Simulation summary

DFT (r2SCAN) run on Ba6MoWO12 in R-3 finished: Hill-averaged shear modulus GH = 22.41 GPa, polycrystalline Young's modulus (Hill) = 61.92 GPa, single-crystal elastic constant C11 = 127.7 GPa, single-crystal elastic constant C12 = 65.56 GPa, single-crystal elastic constant C13 = 71.10 GPa, single-crystal elastic constant C33 = 115.1 GPa
DFT (PBEsol) run on Sc5SeS5 in P-1 (remark: doubtful: it relaxed to a cell whose proportions differ from the given one's by over 8%) finished: electronic density of states near the Fermi level (within about 0.4 eV) = 0.373 states/eV per atom
hybrid DFT (HSE06) run on YCo4Sn2Ge4 in I-42m, (001)-oriented surface, 8.3 Å thin film finished: E_vac − EF = 4.87 eV
HSE12s run on Ba3Pt7Cu2 in R-3m, neutral Pt-on-Cu antisite, 36-atom cell finished: electronic density of states near the Fermi level (within about 0.4 eV) = 0.313 states/eV per atom
DFT (r2SCAN) run on Co2N in Pnnm finished: electronic density of states near the Fermi level (within about 0.4 eV) = 0.869 states/eV per atom
rVV10 run on Mg2Al2S3Te2 in P-3m1, 2D sheet, layer number N = 1 finished: electron affinity χ = 3.00 eV
TM run on MgLaPd2Ge2, (10-10)-oriented slab, roughly 8 angstroms thick, using the ordered phase's crystallographic axes, outermost palladium atoms replaced by silver (remark: doubtful) finished: electronic density of states near the Fermi level (within about 0.2 eV) = 0.638 states/eV per atom
hybrid DFT (HSE06) run on TaZn8 in I4/mmm, (100)-oriented surface, 8.2 Å thin film (remark: doubtful: it includes the strain energy of another functional's geometry) finished: surface energy = 0.88 J m-2